Calculated properties

compound  symmetry  system  functional  remark  result
TiB2  P6/mmm  interstitial N (N_i) diffusion, at the highest saddle for diffusion within the (001) plane, N next to 1 B  r2SCAN  -  closest N-B contact 1.43 Å; separation of the nitrogen atom from the closest ideal N-neighboring boron lattice site 1.17 Å; jump length λ of the nitrogen atom 0.51 Å
Mo3Si  Pm-3n  Os diffusion via vacancies, on Mo's site, paired with a vacancy of Mo  RPBE on r2SCAN geometries  not checked against measurements; an upper bound; activation energies built on it missed their lab check  migration barrier in all three dimensions 2.77 eV; energy of the highest solute–vacancy exchange transition state above the lowest-energy solute–vacancy pair 2.34 eV
polar orthorhombic Pca21 phase of HfO2 codoped with nitrogen on 1.56% and fluorine on 1.56% of the anion sites  -  stress-free, Hf32O62NF cell, uniform polarization reversal with the polar and spacer layers swapping roles  HSE06 on r2SCAN+rVV10 geometries  not checked against measurements; may be too low, as this method's own top may lie elsewhere; another path to the same state is lower  energy barrier for polarization reversal 61.4 meV per formula unit
aqueous [Zr(C6H5O3)(OH)(H2O)4]²⁺  -  pentagonal bipyramidal, singlet, ligand bound by 1 carbonyl O and 1 phenolic O; ligand, in any protonation state: maltolate  ωB97M-V/SMD//B3LYP-D4 with no outer waters  -  intrinsic atomic orbital (IAO) charge of the Zr atom 1.76 e; intrinsic atomic orbital charge on the maltolate ligand -0.26 e; mean IAO partial charge on the H₂O ligands 0.21 e; net IAO charge on coordinated hydroxide -0.33 e; net atomic charge of the most positive H from IAO population analysis 0.448 e
amorphous InGaZnO4 (cooled at 3 K/ps)  -  Ga atom (neighbours O at 1.78, 1.83, 1.85 and 1.95 Å; nearest metal Ga at 3.00 Å; 3.45 Å from the defect) at interstitial H (charge +1; as a hydroxyl; nearest metals In at 2.6 Å, In at 2.6 Å, In at 2.6 Å, Zn at 2.7 Å and Zn at 3.0 Å)  r2SCAN  not checked against measurements; a learned potential made the glass; without the cell's charged background, about 0.2 eV higher per unit of positive charge; with the core hole its sign may differ  initial-state Ga 1s core-level binding energy shift relative to the Ga average in the defect-free film 0.17 eV; defect-induced initial-state shift in the Ga 1s binding energy of the same atom 0.43 eV
mono-F diamond(100)-(2×1), one F per dimer atom  -  etch step (*C)2(*CF)CF + H(g) → (*C)(*CF)CHF + *C• (H• breaking the C-C back bond), 1.01 nm² cell  r2SCAN+rVV10  not checked against measurements  energy of adsorption before the reaction step (negative if bound) -0.04 eV; reaction energy with the separated reactants as the zero of energy 1.19 eV
a single In adatom at a B step (with a triangular microfacet) of Ru(0001)  -  -  transition-state theory on PBEsol  the same calculation in r2SCAN+rVV10 missed its lab check on barriers  step-down hop rate per path at 25 °C 120000 s⁻¹; step-down hop rate per path at 100 °C 3e+06 s⁻¹; step-down hop rate per path at 250 °C 1.2e+08 s⁻¹; step-down hop rate per path at 400 °C 9e+08 s⁻¹
NbB2  P6/mmm  interstitial Pd (Pd_i) diffusion  r2SCAN  -  Q_B(Pd, TS) from Bader charge analysis -0.58 e; local magnetic moment on Pd in the transition state 0 Bohr magnetons; relaxation volume at the saddle point 25.6 Å3; d_min(Pd-B) at the TS 2.03 Å; d_min(Pd-Nb) at the TS 2.23 Å
a-HfO2, initially bare, with O swapped for 2 F at 7.5 nm⁻²  -  recoil ejection of HfF5 from the surface, kick along the outward normal to the group HfF5 as a whole with ligands that it shared with its neighbours, which has 2 Hf-F and 4 F-Hf bonds to the surface and whose Hf lies 1.82 Å below the highest atom, 1.19 nm² cell at 0 K, one trajectory after a recoil of 16.5 eV  r2SCAN molecular dynamics  may be off, as the trajectory didn't conserve energy well; a learned potential made the glass  sphere-integrated magnetic moment on the HfF5 fragment after 144.4 fs 0.00 Bohr magnetons; sphere-integrated magnetic moment on the HfF5 fragment after 170.65 fs 0.00 Bohr magnetons; sphere-integrated magnetic moment on the HfF5 fragment after 196.11 fs 0.00 Bohr magnetons; sphere-integrated magnetic moment on the HfF5 fragment after 224.36 fs 0.00 Bohr magnetons
amorphous Ga2O3 (a-Ga2O3)  -  O atom (bonded to 3 Ga; 3.74 Å from the defect) at an O vacancy with one H 3.0 Å away (charge -1; as H on metal; the missing O was bonded to 3 Ga; the metals nearest to the vacant site are Ga at 1.5 Å, Ga at 1.8 Å, Ga at 2.3 Å, Ga at 3.2 Å and Ga at 3.5 Å)  HSE06 on r2SCAN geometries  such values missed their lab check; a learned potential made the glass; metals trap two of the electrons  NQCC C_Q for ¹⁷O 5.21 MHz
gallium zinc oxide (amorphous, 1 Ga per 1 Zn)  -  O atom (bonded to 2 Ga and 1 Zn; 2.04 Å from the defect) at an O vacancy (charge +2; the missing O was bonded to 2 Ga and 1 Zn; nearest metals Ga at 2.0 Å, Ga at 2.1 Å, Zn at 2.1 Å, Ga at 2.2 Å and Ga at 3.2 Å)  r2SCAN  not checked against measurements; a learned potential made the glass; includes a lasting rearrangement of the glass; without the cell's charged background, about 0.2 eV higher per unit of positive charge; with the core hole its sign may differ  initial-state O 1s core-level binding energy shift relative to the O average in the defect-free film 0.42 eV; defect-induced initial-state shift in the O 1s binding energy of the same atom 0.74 eV
O interstitial near the interface of SiO2 on both c-plane faces of 4H-SiC (model no. 3)  -  0.3 Å into the 4H-SiC from interface 1, the Si face, (0001), of 4H-SiC against SiO2, bonded to 2 Si at charge 0, bonded to 2 Si at charge -2  TASK  one site in one model; shallow levels aren't counted; the defect moves or rebonds away from this site; its depth differs with its charge  thermodynamically stable charge state with E_F at the 4H-SiC valence band maximum 0.00 e; lowest-formation-energy charge state at the 4H-SiC conduction band minimum -2 e